Calculated properties

Bi substituting for Se (next to 3 Cd and 1 Zn) in CdZn2Se3 in P3m1 (1 in 12) was studied in PBE (remark: doubtful: the moment doesn't fit the electron count, so bands are partly filled on this k-mesh), where its net spin magnetisation per cell equals 0.632 μ_B and its largest on-site spin moment equals 0.374 μ_B.
a (11-20)-oriented rhombohedral TiNbC<sub>2</sub> surface in R-3m (6.2 Å film) was studied in PBEsol, where its specific surface energy equals 3.73 J/m^2.
orthorhombic ordered WGe<sub>0.5</sub>Si<sub>1.5</sub> in Amm2 was studied in PBE, where its cell parameter a equals 4.606 Å, its unit-cell edge length b equals 4.610 Å and its c-axis length equals 7.970 Å.
Within HSEsol, a (100)-oriented tetragonal RbCuTe surface in P4/nmm (7.1 Å film) is found to have an E<sub>vac</sub> − E<sub>CBM</sub> of 1.96 eV.
a (100)-oriented tetragonal InBi surface in P4/nmm (12.2 Å film) was studied in PBE+D4 (remark: doubtful: it includes the strain energy of another functional's geometry), where its specific surface energy equals 0.62 J/m^2.
a (10-10)-oriented trigonal VCrSe<sub>2</sub> surface in P-3m1 (6.3 Å film) was studied in SevenNet-0 (machine-learned potential) (remark: not the ground state), where its specific surface energy equals 0.26 J/m^2.
a (11-20)-oriented trigonal AuNiSb<sub>2</sub> surface in P-3m1 (4.2 Å film) was studied in PBE, where its work function equals 4.09 eV.
a (10-11)-oriented quartz-type GeO<sub>2</sub> surface (10.5 Å film) was studied in PBEsol, where its valence band maximum below the vacuum level equals 7.62 eV.
Within r2SCAN, the (010) surface of alpha-PbF2 in Pnma (3.9 Å film) (remark: doubtful: it includes the strain energy of another functional's geometry) is found to have a specific surface energy of 0.27 J/m^2.
Within PBE0, orthorhombic BaPbTiSnO<sub>6</sub> in Imm2 is found to have a calculated energy gap of 4.49 eV.
A two-dimensional (2D) nanosheet of monoclinic BiSbSeTe<sub>2</sub> in C2/m (1 layer) was studied in HSE06@PBE, where its E<sub>vac</sub> − E<sub>CBM</sub> equals 4.15 eV.
Within LDA, a (11-20)-oriented rhombohedral ordered PbS<sub>0.6</sub>Te<sub>0.4</sub> surface in R-3m (4.3 Å film) is found to have a valence band maximum below the vacuum level of 4.80 eV.